DFT results

- AlGa3U2 (P63/mmc): r2SCAN U 6d electron count per atom (filled states) 2.7, EF-referenced center of mass of the occupied U 6d partial DOS -2.86 eV, U 5f electron count per atom (filled states) 3.0, EF-referenced center of mass of the occupied U 5f partial DOS -0.80 eV, Ga 4s electron count per atom (filled states) 0.9, EF-referenced center of mass of the occupied Ga 4s partial DOS -6.76 eV
- InZnKF6 (P-31c): r2SCAN In 5p electron count per atom (filled states) 0.5, band center ε_5p − E_VBM of occupied In states -2.93 eV, F 2p electron count per atom (filled states) 5.7, band center ε_2p − E_VBM of occupied F states -1.99 eV
- BiBa2TlS5 (Cmc21): r2SCAN+rVV10 Tl 6s electron count per atom (filled states) 1.2, band center ε_6s − E_VBM of occupied Tl states -6.54 eV, Tl 6p electron count per atom (filled states) 1.5, Ba 5p electron count per atom (filled states) 6.0, band center ε_5p − E_VBM of occupied Ba states -12.01 eV, Bi 6s electron count per atom (filled states) 1.9
- In2Ti5C3 (R-3m): r2SCAN C 2p electron count per atom (filled states) 3.4, EF-referenced center of mass of the occupied C 2p partial DOS -3.40 eV